Simulation summary

r2SCAN+D3(BJ) run on AlB₇N₈ (space group Fmm2, #42) finished: heat of formation = -1.2 eV atom⁻¹
LDA run on AlB₃N₃P (space group Pmm2, #25) (remark: doubtful: it includes the strain energy of another functional's geometry) finished: heat of formation = -0.7 eV atom⁻¹
BLYP run on Zr₁₀Ge₇ (space group P-31m, #162) (remark: doubtful: it includes the strain energy of another functional's geometry) finished: heat of formation = -0.6 eV atom⁻¹
PBEsol run on Sn₂Zn₃SSe₄ (space group Cm, #8) finished: heat of formation = -0.4 eV atom⁻¹
SevenNet-0 (machine-learned potential) run on WRh (space group P-6m2) finished: heat of formation = -0.2 eV atom⁻¹
SevenNet-0 (machine-learned potential) run on SiSn₂GeO₈ (space group Cmm2, #35) finished: heat of formation = -1.8 eV atom⁻¹
PET-OMAD-S (machine-learned potential) run on SiGe (space group Cm, #8) finished: heat of formation = 0.0 eV atom⁻¹
PET-OMAD-S (machine-learned potential) run on Mg₇HgSe₆Te₂ (space group Amm2, #38) finished: heat of formation = -1.0 eV atom⁻¹